DFT results

optB88-vdW//rev-vdW-DF2 gives the reaction Ru(cymene)(tmm)* → Ru(cyclo[C(CH(CH3)2)CHCHC(CH2)CHCH])(tmm)* + H* on Ru(0001) precovered with 5.0 H per nm² (1.59 nm² cell, cymene: p-cymene, tmm: trimethylenemethane) (remark: the same calculation in rev-vdW-DF2 missed its lab check on clean surfaces' barriers; the search may have missed a lower arrangement of the layer) an activation energy from the adsorbed reactant of 0.35 eV and a ΔE_TS relative to the clean surface (gas-phase reference for both) of 0.07 eV.
r²SCAN+rVV10//rev-vdW-DF2 predicts that the ligand dissociation step Al[MeC(NiPr)2](C2H5)* → Al(C2H5)* + MeC(NiPr)2* on the Al/Ni-terminated (110) facet of NiAl (iPr-amd: N,N'-diisopropylacetamidinate) (remark: the same calculation in rev-vdW-DF2 missed its lab check) has an activation energy from the adsorbed reactant of 1.08 eV.
RPBE//rev-vdW-DF2 predicts that H loss from Ta(NH2)Cl5* to give Ta(NH)Cl5* and H* on the N-terminated (10-11) facet of epsilon-TaN has an activation energy from the adsorbed reactant of 0.59 eV.
r²SCAN+rVV10//rev-vdW-DF2 gives the reaction cyclo[CH(SiI2)CHCHCHCH]* → cyclo[CH(SiI)CHCHCHCH]* + I* on Si-terminated NbSi2(10-12) (remark: the same calculation in rev-vdW-DF2 missed its lab check; a bond is so stretched that an adsorbate may be little more than its pieces) an activation energy from the adsorbed reactant of 0.18 eV.
rev-vdW-DF2 predicts that the reaction cyclo[C(CH2CH3)(SiI)CHCHCHCH]* → cyclo[C(CH2CH3)(Si)CHCHCHCH]* + I* on Ni-terminated δ-Ni2Si(100) (axes b < a < c) (remark: this method missed its lab check) has an activation energy from the adsorbed reactant of 0.10 eV.
r²SCAN+rVV10//rev-vdW-DF2 predicts that the loss of one H atom from adsorbed BH2F to the Rh(111) surface, leaving BHF* and H* (remark: the same calculation in rev-vdW-DF2 missed its lab check; the path may rise further; only an estimate, as no saddle converged; the slab's lower magnetic state isn't used; further bonds break past the saddle) has an activation energy from the adsorbed reactant of 0.00 eV and a TS energy vs. gas-phase reactant of -0.13 eV.
r²SCAN+rVV10//rev-vdW-DF2 gives scission of SiCH2CHCH2* into CH2CHCH2* and Si* on an Si-terminated CoSi2(111) surface (remark: the same calculation in rev-vdW-DF2 missed its lab check) an activation energy from the adsorbed reactant of 0.76 eV.
optB88-vdW//rev-vdW-DF2 gives the reaction CH3C* → CH2C* + H* on Si-terminated ZrSi2(021) (axes c < a < b) (remark: the same calculation in rev-vdW-DF2 missed its lab check) an activation energy from the adsorbed reactant of 0.83 eV.
RPBE//rev-vdW-DF2 gives N–Si bond cleavage in adsorbed SiN, leaving N* and Si*, on IrAl(110) with mixed Al/Ir termination an activation energy from the adsorbed reactant of 0.75 eV.
rev-vdW-DF2 gives the reaction SiI3CH3* → SiI2CH3* + I* on Si-terminated hexagonal MoSi2(10-11) (remark: this method missed its lab check; the surface itself rearranges) an activation energy from the adsorbed reactant of 0.30 eV and a TS energy vs. gas-phase reactant of -0.41 eV.
optB88-vdW//rev-vdW-DF2 predicts that the reaction Al(C2H5)2(EtCp)* → Al(C2H5)2* + (EtCp)* on Al/Co-terminated CoAl(110) (remark: the same calculation in rev-vdW-DF2 missed its lab check) has an activation energy from the adsorbed reactant of 0.54 eV and a TS energy vs. gas-phase reactant of -2.28 eV.
optB88-vdW//rev-vdW-DF2 gives the reaction Ti(CH3)2Cp2* → Ti(CH2)(CH3)Cp2* + H* on Si-terminated C49-TiSi2(021) (axes a < c < b) (remark: the same calculation in rev-vdW-DF2 missed its lab check) an activation energy from the adsorbed reactant of 1.29 eV and a TS energy vs. gas-phase reactant of -0.01 eV.
RPBE//rev-vdW-DF2 predicts that CH3CHCH* → CH3CHC* + H* on the Al-terminated θ-CuAl2(001) surface has an activation energy from the adsorbed reactant of 1.17 eV.
RPBE//rev-vdW-DF2 gives the decomposition of surface-bound MoO2Cl2 to surface-bound MoOCl2 and O on Mo(110) with 5.3 coadsorbed H atoms per nm² (surface cell area 1.12 nm²) (remark: it may split as it lands) an activation energy from the adsorbed reactant of 0.20 eV.
r²SCAN+rVV10//rev-vdW-DF2 gives the reaction Hf(N(CH3)2)2(NH)* → Hf(N(CH3)2)2* + NH* on Hf/N-terminated HfN(100) (remark: the same calculation in rev-vdW-DF2 missed its lab check; the program warned about an electronic state) an activation energy from the adsorbed reactant of 2.14 eV.
rev-vdW-DF2 predicts that cyclo[CH(SiCl)CHCHCHCH]* → cyclo[CH(Si)CHCHCHCH]* + Cl* on Co/Si-terminated CoSi(100) (remark: this method missed its lab check; the saddle has no imaginary mode on a rigid slab; the saddle is mainly another motion than the bond's breaking) has an activation energy from the adsorbed reactant of 0.52 eV.
r²SCAN+rVV10//rev-vdW-DF2 gives Al(CH3)2Br* → Al(CH3)2* + Br* on the Al-terminated Al3Ta(110) surface (remark: the same calculation in rev-vdW-DF2 missed its lab check; the top lies below the separated reactants or products) an activation energy from the adsorbed reactant of 0.41 eV and a TS energy vs. gas-phase reactant of -1.32 eV.
optB88-vdW//rev-vdW-DF2 predicts that the reaction Sc(N(CH3)2)2* → Sc(CH3NCH2)(N(CH3)2)* + H* on Al/Sc-terminated Al3Sc(111) (remark: the same calculation in rev-vdW-DF2 missed its lab check) has an activation energy from the adsorbed reactant of 0.86 eV.
r²SCAN+rVV10//rev-vdW-DF2 predicts that SiHCl3* → SiHCl2* + Cl* on the Si-terminated NiSi2(111) surface (remark: the same calculation in rev-vdW-DF2 missed its lab check) has an activation energy from the adsorbed reactant of 0.64 eV and a TS energy vs. gas-phase reactant of 0.23 eV.
RPBE//rev-vdW-DF2 gives the loss of one H atom from adsorbed CHCC to the Ni(111) surface, leaving CCC* and H* an activation energy from the adsorbed reactant of 1.29 eV.
RPBE//rev-vdW-DF2 gives the CH3CH(C)NC(CH3)NCH(CH)CH3* fragmentation step giving CH3CH(CH)NC(CH3)N* + CH3CHC* on an Co(0001) slab an activation energy from the adsorbed reactant of 0.82 eV.
r²SCAN+rVV10//rev-vdW-DF2 predicts that Al(CH3)2ClI(ads) → Al(CH3)2Cl(ads) + I(ads) on Al-terminated γ-TiAl(110) (remark: the same calculation in rev-vdW-DF2 missed its lab check; the slab's lower magnetic state isn't used) has an activation energy from the adsorbed reactant of 0.60 eV.
optB88-vdW//rev-vdW-DF2 predicts that the reaction CHNH2* → CNH2* + H* on Si-terminated HfSi(210) (axes b < c < a) (remark: the same calculation in rev-vdW-DF2 missed its lab check) has an activation energy from the adsorbed reactant of 1.13 eV.
rev-vdW-DF2 gives *Mo(CO)6 → *Mo(CO)5 + *CO on the Si-terminated (110) facet of Mo3Si (remark: this method missed its lab check) an activation energy from the adsorbed reactant of 0.71 eV and a TS energy vs. gas-phase reactant of 0.32 eV.
optB88-vdW//rev-vdW-DF2 gives the splitting of surface-bound SiFI into surface-bound SiI and one fluorine adatom on the nickel/silicon-terminated (010) face of NiSi (b the shortest axis, c the longest) (remark: the same calculation in rev-vdW-DF2 missed its lab check; a much lower path may exist) an activation energy from the adsorbed reactant of 1.14 eV.
optB88-vdW//rev-vdW-DF2 gives Cu(111): SiH2OC(CH3)(CHC(CH3)(O))* -> SiHOC(CH3)(CHC(CH3)(O))* + H* (remark: the same calculation in rev-vdW-DF2 missed its lab check) an activation energy from the adsorbed reactant of 0.39 eV.
optB88-vdW//rev-vdW-DF2 predicts that F-precovered Ir(111) (7.8 × 10¹⁴ F cm⁻²): H2* → 2 H* (surface cell area 1.03 nm²) (remark: the same calculation in rev-vdW-DF2 missed its lab check on clean surfaces' barriers; an adsorbed state may be short-lived) has an activation energy from the adsorbed reactant of 0.08 eV.
rev-vdW-DF2 predicts that the elementary step CHOH* → COH* + H* at the N/Ti-terminated (100) surface of TiN (remark: this method missed its lab check) has an activation energy from the adsorbed reactant of 1.25 eV.
RPBE//rev-vdW-DF2 predicts that the reaction HN(CH3)2* → CH3NHCH2* + H* on Si-terminated MnP-type RhSi(011) (axes b < a < c) has an activation energy from the adsorbed reactant of 1.59 eV and a TS energy vs. gas-phase reactant of 0.78 eV.
r²SCAN+rVV10//rev-vdW-DF2 gives C2H5* → C2H4* + H* on the Al-terminated Al3Ti(110) surface (remark: the same calculation in rev-vdW-DF2 missed its lab check) an activation energy from the adsorbed reactant of 1.33 eV.
rev-vdW-DF2 predicts that the reaction Al(N(CH3)2)(acac)* → Al(acac)* + N(CH3)2* on Al/Rh-terminated RhAl(110) (acac: acetylacetonate) (remark: this method missed its lab check) has an activation energy from the adsorbed reactant of 1.06 eV.
RPBE//rev-vdW-DF2 gives MoO2Br2* → MoO2Br* + Br* on the Mo/N-terminated β-Mo2N(001) surface (remark: it probably has a faster way to split) an activation energy from the adsorbed reactant of 0.20 eV and a TS energy vs. gas-phase reactant of -3.42 eV.